Within HSE06 hybrid DFT, CsLi3Np2S6 [C2/m] is found to have a theoretical minimum direct energy gap of 2.16 eV.
Within r2SCAN meta-GGA, CaRh6Zn5 [Immm] is found to have a Rh 4d orbital occupancy per atom of 8.7, a band center ε_4d − EF of occupied Rh states of -1.83 eV, a Zn 3d orbital occupancy per atom of 10 and a band center ε_3d − EF of occupied Zn states of -6.69 eV.
Within r2SCAN meta-GGA, 9R polytype of BaIrO3 [No. 166] is found to have a theoretical band gap with SOC of 0.00 eV. Measurements on BaIrO3 (9R, C2/m) find an optical gap of 0.15 eV (single crystal, approximate, gap opening below the 180 K magnetic transition).
TiFe2Ir [No. 123] was studied in r2SCAN meta-GGA, where its NN Fe–Fe separation equals 2.56 Å and its distance between the nearest titanium and iridium atoms equals 2.56 Å.
Sc2Co4GaGe3 [No. 115] was studied in r2SCAN meta-GGA, where its volume per atom equals 14.6 Å³ per atom.
BaAu2In2 [I4/mmm] was studied in r2SCAN meta-GGA, where its second-order elastic constant C11 equals 85.4 GPa, its second-order elastic constant C12 equals 40.3 GPa, its second-order elastic constant C13 equals 53.7 GPa, its second-order elastic constant C33 equals 82.5 GPa, its second-order elastic constant C44 equals 28.5 GPa and its second-order elastic constant C66 equals 15.2 GPa.
Within r²SCAN+rVV10, K2CeHo2S6 [No. 12] is found to have an electric field gradient (EFG) Vzz at potassium nuclei of -1.64 ×10²¹ V/m², an asymmetry parameter η of the K EFG tensor of 0.02, a magnitude of e²qQ/h at the K site of 2.38 MHz, a highest zero-field quadrupole resonance frequency of the K nuclei of 1.19 MHz, an electric field gradient (EFG) Vzz at cerium nuclei of 7.17 ×10²¹ V/m² and an asymmetry parameter η of the Ce EFG tensor of 0.10.
CsKWS4 [No. 11] was studied in r²SCAN+rVV10, where its average Bader charge of Cs equals 0.84 e, its average Bader charge of K equals 0.84 e, its average Bader charge of W equals 1.82 e and its average Bader charge of S equals -0.87 e.
Within HSE06 hybrid DFT, Sr3TiTa2O9 [No. 12] is found to have a theoretical band-gap energy of 0.00 eV.
Within r²SCAN+U, Bi6VO8(PO4)2 [No. 5] is found to have a ΔE to next VB (same spin) of 0.61 eV.
C16H13F6N5O [P1] was studied in r²SCAN + spin-orbit coupling, where its spin-orbit-induced spin splitting in the valence band equals 0.00 meV and its spin-orbit-induced spin splitting in the conduction band equals 0.00 meV.
Within r2SCAN meta-GGA, BaMnFeAs2 [No. 119] is found to have a formation energy per atom of -0.80 eV per atom.
Within r2SCAN meta-GGA, Ta2CuGa3 [No. 194] is found to have a worst-axis ρ0λ of 44.0 ×10⁻¹⁶ Ω m².
ScBe3As3 [No. 148] was studied in r2SCAN meta-GGA, where its energy spacing of the two uppermost valence bands equals 0.00 eV.
Ba2Se3S [No. 1] was studied in r²SCAN+rVV10, where its average Bader charge of Ba equals 1.47 e, its average Bader charge of Se equals -0.69 e and its average Bader charge of S equals -0.86 e.
Within r2SCAN meta-GGA, LaRu4P3 [No. 123] is found to have an electric field gradient (EFG) Vzz at lanthanum nuclei of -10.1 ×10²¹ V/m², an asymmetry parameter η of the La EFG tensor of 0.00, a magnitude of e²qQ/h at the La site of 50.5 MHz, a highest zero-field quadrupole resonance frequency of the La nuclei of 10.8 MHz, an electric field gradient (EFG) Vzz at ruthenium nuclei of 3.01 ×10²¹ V/m² and an asymmetry parameter η of the Ru EFG tensor of 0.25.